Computed values

Formula, Space group, Case, Theory, Remark, A_iso(¹⁷⁷Hf) [MHz], Dipolar ¹⁷⁷Hf hyperfine coupling constant T (A∥ = a_iso + 2T) [MHz]
baddeleyite-type hafnium(IV) oxide, -, "Ba-Ta pair (Ba_{Hf}–Ta_{Hf}), charge -2, spin 1/2, about C1 symmetry, nucleus: Hf with 7 O at 2.04 to 2.23 Å, 3.38 Å from the atom with the most spin", DD-PBE0 on HSE06 geometries, hardly checked against measurements for such a metal; the isotropic part lacks core polarization, 20.7, -0.37
hafnium zirconate, "Pc, #7", "Al-C pair (Al_{Hf}–C_{O}), polar orthorhombic phase, Hf and Zr in alternate (001) planes, charge 0, spin 1/2, on the O site with 2 Hf and 1 Zr at a mean 2.11 Å, about C1 symmetry, nucleus: Hf with 7 O at 2.09 to 2.28 Å, 3.11 Å from the atom with the most spin", HSE06, the isotropic part lacks core polarization, 23.0, 1.14